{"compound": "GaNbO4", "space_group": "Pnc2", "system": "(010) surface, 9.3 Å film", "method": "TASK", "electron affinity [eV]": 4.8}
{"compound": "Ba2MgBi2", "space_group": "Cmc21", "system": "(110) surface, 4.8 Å film", "method": "LDA", "electron affinity [eV]": 1.8}
{"compound": "Cd2 Hg1 S3", "space_group": "#36", "system": "(100) surface plane, film thickness 6.2 Å", "method": "PBEsol", "electron affinity [eV]": 4.2}
{"compound": "Cs2TiBr5I", "space_group": "I4mm", "system": "(100) surface, 7.7 Å film", "method": "PBEsol", "electron affinity [eV]": 4.7}
{"compound": "Ba1 Ca1 S2", "space_group": "#194", "system": "(11-20) surface plane, film thickness 4.2 Å", "method": "HISS", "electron affinity [eV]": 1.4}
{"compound": "Cu1 Sc1 Se2", "system": "(110) slab, thickness: approx. 11 Å, indexing: ordered cell", "method": "HSE06", "electron affinity [eV]": 3.9}
{"compound": "Al1 As3 In2", "space_group": "#186", "system": "(10-10) surface plane, film thickness 3.6 Å", "method": "HLE17", "electron affinity [eV]": 4.4}
{"compound": "HfS2 (hafnium(IV) sulfide)", "space_group": "#166", "system": "two-dimensional (2D) nanosheet, 2-layer", "method": "HSE12", "electron affinity [eV]": 4.9}
{"compound": "Mo2 Nb1 Se6", "system": "neutral Se-site vacancy (V_{Se}) (next to 1 Mo and 2 Nb) in a sheet, 27 atoms per supercell", "method": "HSE06", "remark": "doubtful", "electron affinity [eV]": 5.5}
{"compound": "Sr2NF (strontium nitride fluoride)", "system": "(001) slab, slab thickness of about 13 Å", "method": "PBEsol", "electron affinity [eV]": 1.5}
{"compound": "Pt1 S6 Sn1 Ti1", "space_group": "#8", "system": "two-dimensional (2D) nanosheet, 2-layer", "method": "r²SCAN+SOC", "remark": "doubtful", "electron affinity [eV]": 5.3}
{"compound": "YSiTe3", "space_group": "P-31m", "system": "sheet, 3 layers", "method": "v2-sregTM", "electron affinity [eV]": 4.8}
{"compound": "Ag2 K1 P1 Se4", "space_group": "#121", "system": "(100) surface plane, film thickness 10.3 Å", "method": "r²SCAN+rVV10", "electron affinity [eV]": 3.5}
{"compound": "PbO", "space_group": "P212121", "system": "(010) surface, 8.2 Å film", "method": "r2SCAN", "electron affinity [eV]": 2.2}
{"compound": "Ga5 P1 Sb4", "space_group": "#44", "system": "(100) surface plane, film thickness 6.3 Å", "method": "HSE06", "electron affinity [eV]": 4.5}
{"compound": "GaO (gallium(II) oxide)", "space_group": "#71", "system": "(010) surface plane, film thickness 7.9 Å", "method": "r²SCAN+D3(BJ)", "electron affinity [eV]": 2.9}